Simulation summary

Within rev-vdW-DF2, the band of the bend of GeH bonded to two Ge (the higher in wavenumber of 2 such; one mode per cell) at the reacting site after the step H* + H* → H2(g) (with both atoms from the first of two neighbouring top atoms that aren't dimerised (GeH-H and GeH-H); each site atom also has an outer H) on Ge(001)-(2×1):H surface (A_cell = 2.6 nm²) (remark: not checked against measurements; the product may have lower forms) is found to have an out-of-plane IR intensity per cell of 0.1 km/mol.